TlY2BiO7 (space group P21/c), element: O / DFT-r2SCAN / O vacancy formation energy E_vac at the surface 0.35 eV
V2TaO6 (space group P42/mnm), element: O / r²SCAN+U / O vacancy formation energy E_vac at the surface 2.97 eV
FeKP2O7 (space group P21/c) / r²SCAN+U / O vacancy formation energy E_vac at the surface 3.96 eV
MoTiNa2O6 (space group C2), element: O / DFT-r2SCAN / O vacancy formation energy E_vac at the surface 3.73 eV
VCoO4 (space group Cmcm), element: O / r²SCAN+U / O vacancy formation energy E_vac at the surface 0.29 eV
W9PoO30 (space group P-1) / r²SCAN+U / O vacancy formation energy E_vac at the surface 3.99 eV
FeLi3O4 (space group P2/c), element: O / r²SCAN+U / O vacancy formation energy E_vac at the surface 0.92 eV
Ni9O14 (space group P-1), element: O / r²SCAN+U / O vacancy formation energy E_vac at the surface 1.14 eV
Fe9O14 (space group P21/c), element: O, face: (0 1 1) / r²SCAN+U / O vacancy formation energy E_vac at the surface 0.32 eV
Ti4VO8 (space group P1) / r²SCAN+U / O vacancy formation energy E_vac at the surface 5.40 eV
Na2ZnNiO4 (space group P2/c), element: O / DFT-r2SCAN / O vacancy formation energy E_vac at the surface 1.26 eV
WTl2O6 (space group P2/c) / DFT-r2SCAN / O vacancy formation energy E_vac at the surface 0.53 eV
SrTl2O4 (space group Pnma), element: O / DFT-r2SCAN / O vacancy formation energy E_vac at the surface 0.55 eV
La12CuNi5O24 (space group P-1), element: O, face: (1 0 0) / r²SCAN+U / O vacancy formation energy E_vac at the surface 3.23 eV
SrBi2O6 (space group P-31m), element: O / DFT-r2SCAN / O vacancy formation energy E_vac at the surface 0.84 eV
Hf11NiO24 (space group P-1), element: O / DFT-r2SCAN / O vacancy formation energy E_vac at the surface -0.28 eV